Calculated properties

Compound  Symmetry  System  Method  Remark  Net moment [μB/atom]  measured
DyRu2Pb2  I4/mmm  -  GGA-PBEsol  -  0.93  -
VAu3  I4/mmm  -  HSEsol  not the ground state  0.67  -
Fe3CuPtNi7  Pmmm  -  HSE  -  1.37  -
Co4AgCu  Amm2  -  vdW-DF-C09  -  1.12  -
Ce2NiRh5B2  I4/mmm  -  optPBE-vdW  -  0.10  -
Fe4Co4N  I4/mmm  shear strain of +1.2% between the [110] and [001] directions  GGA-PBEsol  -  1.74  -
LaFe  Cmcm  on the lattice of LaPd  HSE  -  1.08  -
Fe4SiGe3  Cm  ↑↓↑↓ spin stacking of (010) planes  GGA-PBEsol  -  0.00  -
CsCoCl3  P6_3/mmc  (0001)-plane biaxial strain: +1.5%  DFT-LDA  -  0.60  -
Rb3MnO4  I-42m  pressurized to 2 GPa  GGA-PBEsol  -  0.25  -
BaCo2Ge  P6_3/mmc  -  DFT-LDA  -  0.29  -
NpBr4  I41/amd  -  r²SCAN  -  0.60  -
full-Heusler MnCo2Al  -  (001) in-plane biaxial strain of +1.5%, no out-of-plane cell relaxation  DFT-LDA  -  1.00  unstrained MnCo2Al (L2_1 Heusler, Fm-3m): saturation moment per atom = 1.01 μB
Fe2CoPdNi4  P4/mmm  with the lattice vectors of Fe2PtPdNi4  GGA-PBEsol  -  1.29  -
Fe3Ge  Pm-3m  spins up-up-down  SCAN+rVV10  -  0.82  Fe3Ge (cubic, Pm-3m): saturation moment per atom = 1.65 μB
Co2NiCu3Sn2  Pm  uniaxial [001] strain of +1%  GGA-PBEsol  -  0.24  -